DFT results

| Crystal | System | Method | Remark | Solute segregation energy, referenced to a substitutional site in bulk TiN (negative values favour segregation) [eV] |
|---|---|---|---|---|
| C substituting for N at the Σ5 (210)[001] symmetric tilt grain boundary in rock-salt TiN | substituting for N 1.0 Å from the boundary plane, one solute atom per 0.80 nm² | r2SCAN | not checked against measurements | 0.39 |